MoTa2 (space group #164), neutral carbon in an interstitial position, Ta-rich case, periodic cell with 36 atoms
functional: PET-OMAD-S (machine-learned potential)
defect formation enthalpy ΔHf: -0.56 eV

In4Ba3Ge2 (space group #12), neutral indium monovacancy (next to 1 Ge and 2 In), 27-atom host supercell, chemical potentials taken from the elemental phases
functional: MACE-MPA-0 (machine-learned potential)
defect formation enthalpy ΔHf: 0.88 eV

Ag8MgSr3 (space group #8), neutral magnesium-on-strontium antisite defect (next to 12 Ag, 3 Mg and 1 Sr), 36-atom host supercell, chemical potentials taken from the elemental phases
functional: r²SCAN+D3(BJ)
remark: doubtful: it includes the strain energy of another functional's geometry
defect formation enthalpy ΔHf: 0.56 eV

AgNa2SbCl6 (space group #146), neutral sodium monovacancy (site 1 of 2), 40-atom host supercell, chemical potentials taken from the elemental phases
functional: mBEEF
remark: doubtful: it includes the strain energy of another functional's geometry
defect formation enthalpy ΔHf: 4.00 eV